First-principles data

Q: What does LDA give for rhombohedral MnZnO3 in R32 (-3% biaxial strain in the (0001) plane) (remark: doubtful)?
A: The directionally averaged hole effective mass (harmonic mean) is 3.556 m_e.

Q: What does PBEsol give for cubic La3YFe4O12 in Im-3m (on the lattice of La3YAl4O12)?
A: The mean density of states in a window of roughly ±0.4 eV centred on E_F is 0.468 states/eV per atom, the degree of spin polarisation around E_F is -65.99 % and the maximum local spin moment is 2.174 μ_B.

Task: estimate the BKS (force field) result for fluorite-type silicon dioxide.
Answer: structural energy difference relative to the P1 form 586.0 meV per atom

Task: estimate the PBE result for monoclinic Pt2RuNiSi4 in Pm.
Answer: D_calc 9.667 g/cc, mean nearest-neighbour distance 2.400 Å, unit cell dimension a 5.520 Å, b lattice parameter 3.351 Å, lattice parameter c 6.149 Å and ∠(a, c) of the conventional cell 90.01 deg